Computed values

Q: What does DFT-r2SCAN give for GaTiV₂N₂ [P6₃/mmc]?
A: The density is 6.23 g/cm³, the energy above competing phases is 37 meV/atom, the cohesive energy is 5.62 eV/atom and the states at Fermi level is 0.40 per eV per atom.

Q: What does DFT-r2SCAN give for Ca₂Pd₂Sb [Fdd2]?
A: The density is 5.97 g/cm³, the energy above competing phases is 71 meV/atom, the cohesive energy is 3.86 eV/atom and the states at Fermi level is 0.58 per eV per atom.

Q: What does r2SCAN+U give for LiY₇Ni₇TiF₄₀ [P1]?
A: The density is 3.94 g/cm³ and the energy above competing phases is 88 meV/atom.

Task: estimate the DFT-r2SCAN result for W₂Ni₁₅AlSb₂ [R-3m].
Answer: density 10.63 g/cm³, energy above competing phases 81 meV/atom, cohesive energy 4.81 eV/atom and states at Fermi level 0.63 per eV per atom

Task: estimate the r2SCAN+U result for Li₃CuF₆ [Ia-3].
Answer: density 3.33 g/cm³ and energy above competing phases 13 meV/atom

Task: estimate the DFT-r2SCAN result for Ba₄As₂Se [Pbam].
Answer: density 4.67 g/cm³, energy above competing phases 126 meV/atom and cohesive energy 3.89 eV/atom

Task: estimate the DFT-r2SCAN result for Sr3Bi2Al2O3 [R32].
Answer: density 5.29 g/cm³, energy above competing phases 23 meV/atom and cohesive energy 4.76 eV/atom

Q: What does DFT-r2SCAN give for BaNb₆O₇ [Cmmm]?
A: The density is 7.28 g/cm³, the cohesive energy is 6.70 eV/atom and the states at Fermi level is 0.248 per eV per atom.

Task: estimate the r2SCAN+rVV10 result for Cd₂ZnSe₃ [Pnma].
Answer: density 5.45 g/cm³, energy above competing phases 35 meV/atom and cohesive energy 2.80 eV/atom

Task: estimate the r2SCAN+rVV10 result for MgInAlAs₂Te [P6₃mc].
Answer: density 4.45 g/cm³, energy above competing phases 71 meV/atom and cohesive energy 3.40 eV/atom

Q: What does DFT-r2SCAN give for Pd2HgAl [P4/mmm]?
A: The density is 11.51 g/cm³, the energy above competing phases is 10 meV/atom, the cohesive energy is 3.68 eV/atom and the states at Fermi level is 0.36 per eV per atom.

Task: estimate the DFT-r2SCAN result for karrooite (MgTi2O5) [Cmcm].
Answer: density 3.66 g/cm³, energy above competing phases -2 meV/atom and cohesive energy 6.44 eV/atom
Experiment gives it a density of 3.58 g/cm³.